Q: What does WC give for HfZrW3Ti3Si8 [Pmm2] (remark: doubtful: it includes the strain energy of another functional's geometry)?
A: The excess enthalpy over a mechanical mixture of Pmm2 Zr2W3Ti3Si8 and Pmm2 Hf2W3Ti3Si8 is -0.732 meV/atom.